DFT results

r2SCAN, with independent particles run on Sc3IrAg2 (Cmmm) finished: film's extinction coefficient k at 248 nm = 2.03, film's refractive index n at 248 nm = 2.00
an optimally tuned hybrid (PBE-based, with a spin-orbit correction) run on chalcopyrite ZnSnP2 (I-42d) finished: computed excess of the least direct gap over the band gap, by the optimally tuned hybrid = 0.00 eV
r²SCAN run on LiNb2O5 (Cmcm), (021) surface finished: work function = 2.25 eV
r²SCAN run on Fe7Ni2 (P-3m1), (12-33) surface finished: work function = 4.19 eV
r²SCAN run on Sn₄Y₅ (No. 64) finished: formation energy = -0.89 eV per atom
r²SCAN run on HgSe₃Zn₂ (No. 9), gap: own, wavelength: 589, thickness: 500 finished: computed height of the onset of absorption above the band gap = 0.04 eV, computed Kane energy of the transition across the least direct gap = 6.98 eV, refractive index at 589 nm = 2.91, birefringence at 589 nm = 0.051
r²SCAN run on Ag₂GaInTe₄ (No. 82) finished: lattice thermal conductivity along a at 300 K by the Boltzmann equation in r2SCAN = 1.72 W/(m K), lattice thermal conductivity along b at 300 K by the Boltzmann equation in r2SCAN = 1.72 W/(m K), lattice thermal conductivity along c at 300 K by the Boltzmann equation in r2SCAN = 1.67 W/(m K), free path beyond which half of the heat is carried at 300 K by the Boltzmann equation in r2SCAN = 112.3 nm, mean lattice thermal conductivity with one isotope of each element at 300 K by the Boltzmann equation in r2SCAN = 1.71 W/(m K), share of the heat-carrying phonons' scattering that is by four-phonon collisions at 300 K by the Boltzmann equation in r2SCAN = 24.0 %
PBEsol, with HSE06's band energies run on Ca₂Ge₃O₈ (No. 12) finished: acoustic phonons' share of the electrons' resistance, to the nearest 5% = 5 %, momentum relaxation time of electrons = 35 fs, electron mobility from full matrix elements, along the best axis = 190 cm²/(V s), size of the Seebeck coefficient with 10¹⁸ electrons per cm³, by that model = 320 μV/K, electrons' density-of-states mass on HSE06's bands = 0.39 mₑ, weighted electron mobility, the mobility times the density-of-states mass to the power 3/2 = 38 cm²/(V s)